With DFT (PBEsol), we obtain for HfIr$_{2}$ (Cmmm) a frequency of the lowest Γ-point optical mode (negative values denote imaginary frequencies) of 83.62 cm-1.
Calculations on MoC (Cmcm) (under 4 GPa pressure) with HSE12 yield a DOS within ~0.2 eV of E$_{F}$ of 0.345 states/eV per atom and a mean Fermi speed of 7.953 10⁵ m/s.
Calculations on Mg$_{2}$YCo$_{2}$ (I4/mmm) with r2SCAN meta-GGA yield a magnetic moment per atom of 0.53 μB per atom.
Calculations on BeCdO2 (I-42d) (+2% uniaxial strain along [100], other dimensions held) with HSE06 hybrid DFT yield a calculated bandgap of 2.82 eV.
Calculations on TaHfInC (P$\bar{3}$m1) with DFT (PBEsol) yield a bulk modulus of 164 GPa.
Calculations on CO2 (I-4m2) with r2SCAN meta-GGA yield a calculated bandgap of 8.59 eV.
With r2SCAN+SOC, we obtain for CsGaSe2 (C2/c) an E$_{form}$ of -1.17 eV per atom.
Calculations on Ti$_{5}$NbC$_{2}$N$_{4}$ (Amm2) with AM05 yield a calculated bandgap of 0.00 eV.
Calculations on ordered MgSe$_{0.2}$Te$_{0.8}$ (I$\bar{4}$m2) with DFT (PBEsol) yield a static dielectric constant of 7.9.
Calculations on H$_{4}$MgCdO$_{4}$ (P1) with optB86b-vdW yield an effective mass of electrons of 0.37 m_0.
Calculations on WSi (P4/nmm) (uniaxial [100] strain of +1%) with DFT-LDA yield a volume per atom of 13.8 A^3/atom.
Calculations on ScInAl$_{2}$N$_{4}$ (R3m) with DFT (PBEsol) yield a frequency of the lowest Γ-point optical mode (negative values denote imaginary frequencies) of 122.5 cm-1, an average ε$_{∞}$ of 7.520, an isotropically averaged refractive index n(λ → ∞) of 2.742 and a birefringence (n$_{e}$ − n$_{o}$) of -0.007.
With DFT (PBEsol), we obtain for In$_{5}$GaAl$_{2}$O$_{12}$ (P1) (biaxial ε$_{∥}$ = +2%, (100) plane) a static dielectric constant of 13.0.
With PET-MAD-S 1.6 (machine-learned potential), we obtain for In$_{4}$SnS$_{3}$ (I4/mmm) (remark: without LO-TO splitting) a maximum zone-center phonon frequency (no LO-TO splitting) of 202 cm-1.
Calculations on Be$_{4}$Si$_{3}$CN$_{8}$ (C2) (uniaxial [001] strain of -2.4%) with HSE06+BSE yield a refractive index n at 589 nm with electron-hole interaction of 2.175.
With r2SCAN+rVV10, we obtain for Ni$_{2}$Te (Cmcm) (biaxial ε$_{∥}$ = +1.5%, (010) plane) a maximum first-shell bond length around tellurium of 2.477 Å and a strain perpendicular to the (010) plane of -1.698 %.